{"compound": "K2Li2SnTe4 (110) surface", "space_group": "Fmm2, #42", "system": "thickness t = 17.3 Å", "method": "hybrid DFT (HSE06)", "theoretical smallest direct gap [eV]": 1.942}
{"compound": "Mg2MnCl6", "space_group": "C2/m, #12", "system": "2D form, thickness 1 layer", "method": "HISS", "ionization potential [eV]": 8.54}
{"compound": "Y4Po3Te", "space_group": "Pm-3m, #221", "method": "rev-vdW-DF2", "formation energy [eV/atom]": -1.06}
{"compound": "In7RuSb8", "space_group": "Fmm2, #42", "system": "dopants on nearby sites", "method": "MACE-MPA-0 (machine-learned potential)", "interaction energy of the pair (negative for attraction) [eV]": 0.134}
{"compound": "SrCrF4", "space_group": "I4/mcm, #140", "system": "neutral strontium self-interstitial, calculated in a cell of 24 atoms", "method": "hybrid DFT (HSE06)", "theoretical widest gap near the Fermi level [eV]": 1.853, "theoretical gap between filled and empty levels [eV]": 1.853, "net spin moment of the cell [μB]": 18}
{"compound": "HfTi3Al2", "space_group": "P-3m1", "system": "Ta substituting for Hf, 1 in 6", "method": "N12", "remark": "doubtful: it includes the strain energy of another functional's geometry", "substitution energy [eV]": 0.27}
{"compound": "Mg3Y3AuCu2", "space_group": "P-62m", "system": "(10-10) surface, 12.8 Å film", "method": "v2-sregTM", "density of states within about 0.2 eV of the Fermi level [states/eV per atom]": 0.925}
{"compound": "ZrCr6Ge6 (10-11) surface", "space_group": "P6/mmm, #191", "system": "thickness t = 11.5 Å", "method": "hybrid DFT (HSE06)", "density of states within about 0.2 eV of the Fermi level [states/eV per atom]": 0.433}
{"compound": "Sc5Co", "space_group": "C2/m", "method": "WC", "theoretical band gap [eV]": 0.00}
{"compound": "SnZrNb2S8", "space_group": "P3m1, #156", "system": "copper at the tin position, substitution level 1/4", "method": "DFT (LDA)", "density of states within about 0.4 eV of the Fermi level [states/eV per atom]": 0.443}
{"compound": "TiCrN2", "space_group": "P-3m1", "system": "In substituting for Cr (site 2 of 2), 1 in 12", "method": "DFT (r2SCAN)", "remark": "not the ground state", "lattice constant a [Å]": 2.997, "lattice constant c [Å]": 14.52, "mean distance from the doped site to its 6 nearest neighbours [Å]": 2.214, "change in volume per atom [%]": 1.500}
{"compound": "Pt9Cu2In", "space_group": "P4/mmm", "system": "neutral Cu-on-Pt antisite (site 2 of 4), 24-atom cell", "method": "DFT-PBEsol", "density of states within about 0.4 eV of the Fermi level [states/eV per atom]": 0.830}